- Gd3FeGaS7 (P63): PBE+U heat of formation -1.75 eV per atom
- CdMn$_2$SnO$_6$ (#164): PBEsol heat of formation -1.48 eV per atom
- ScGe2SbS5 (P3m1): rev-vdW-DF2 heat of formation -0.81 eV per atom
- Zr3VTi4Si8 (Pmm2): PBE heat of formation -0.47 eV per atom
- SnGe$_2$Te$_3$ (#123): SevenNet-0 (machine-learned potential) heat of formation -0.16 eV per atom
- ZrVN2 (Pmmm): SevenNet-0 (machine-learned potential) heat of formation -1.24 eV per atom
- TaHfSi$_2$ (#11): PET-MAD-S 1.6 (machine-learned potential) heat of formation -0.68 eV per atom
- MnCu$_4$Zn (#186): PBE heat of formation 0.09 eV per atom
- Y5AlN6 (P-6m2): r2SCAN (remark: doubtful: it includes the strain energy of another functional's geometry) heat of formation -1.70 eV per atom
- HfMo$_2$Nb$_2$N$_5$ (#107): SevenNet-l3i5 (machine-learned potential) heat of formation -0.83 eV per atom
- Pb2SbTaO6 (P4/mmm): MACE-MPA-0 (machine-learned potential) heat of formation -1.78 eV per atom
- calcium iron hydride (#225): PBE heat of formation -0.53 eV per atom
- ordered Si$_{1.5}$Ge$_{0.5}$C (#8): LDA (remark: doubtful: it includes the strain energy of another functional's geometry) heat of formation 0.12 eV per atom
- Ti$_2$PtCo (#123): PBEsol heat of formation -0.58 eV per atom
- L12 MnPt$_3$: PBEsol (remark: doubtful: it includes the strain energy of another functional's geometry) heat of formation -0.31 eV per atom
- AsSb$_3$Se$_2$Te$_4$ (#6): PET-OMat-S+D3(BJ) (machine-learned potential) heat of formation -0.12 eV per atom
- CdP2 (Pna21): PET-MAD-S 1.6 (machine-learned potential) heat of formation -0.20 eV per atom
- VSnS2Se2 (P3m1): r2SCAN+rVV10 (remark: doubtful: it includes the strain energy of another functional's geometry) heat of formation -0.67 eV per atom
- Ge$_2$Au$_2$Te$_5$ (#164): rev-vdW-DF2 heat of formation -0.11 eV per atom
- AlB$_3$N$_3$As (#25): PBE+D3(BJ) heat of formation -0.20 eV per atom
- silver gallium telluride (#12): MACE-MPA-0 (machine-learned potential) heat of formation -0.17 eV per atom [measured: AgGaTe2 (I-42d): formation enthalpy = -140.2 kJ/mol]
- Al$_4$TiC$_4$ (#164): optB88-vdW (remark: doubtful: it includes the strain energy of another functional's geometry) heat of formation -0.42 eV per atom
- SnRuAs2 (R3m): PBEsol heat of formation 0.17 eV per atom
- CsRbPb$_2$Br$_6$ (#123): PET-MAD-S 1.6 (machine-learned potential) heat of formation -1.56 eV per atom
- CoNi$_2$Si$_6$ (#71): vdW-DF-cx (remark: doubtful: it includes the strain energy of another functional's geometry) heat of formation -0.45 eV per atom
- RbCaInP$_2$ (#115): PBE+D3 heat of formation -0.59 eV per atom
- In$_2$AlP$_2$Sb (#156): PBE+D3(BJ) heat of formation -0.17 eV per atom
- Al$_3$NPAs (#156): LDA heat of formation -0.61 eV per atom
- ordered Sc$_2$S$_{1.5}$Se$_{1.5}$, 2D sheet: PBE heat of formation -1.75 eV per atom
- Hf2NbTa2C5 (Imm2): PET-OMAD-S (machine-learned potential) heat of formation -0.85 eV per atom
- VTiSi$_4$ (#22): optB88-vdW (remark: doubtful: it includes the strain energy of another functional's geometry) heat of formation -0.37 eV per atom
- SrWO$_3$ (#221): MS2 (remark: doubtful: it includes the strain energy of another functional's geometry) heat of formation -2.36 eV per atom